Formula	System	Method	Remark	Base-10 logarithm of the barrier-crossing rate constant in s⁻¹ at 400 °C	Base-10 logarithm of the barrier-crossing rate constant in s⁻¹ at 600 °C	Base-10 logarithm of the barrier-crossing rate constant in s⁻¹ at 800 °C	Base-10 logarithm of the barrier-crossing rate constant in s⁻¹ at 1000 °C
otherwise unpassivated Si(001)-(2×1)	reaction H* + H* → H2(g) (recombinative desorption) at the two atoms of one dimer (Si-H and Si-H), 2.36 nm² surface cell	transition-state theory on rev-vdW-DF2//r2SCAN+rVV10	r2SCAN+rVV10 missed its lab check on barriers	-3.4	0.5	2.9	4.6